r²SCAN run on NaBeBr3 [C2] finished: calculated band gap = 5.34 eV
HSE run on MgThF6 [R-3, #148] finished: calculated band gap = 9.36 eV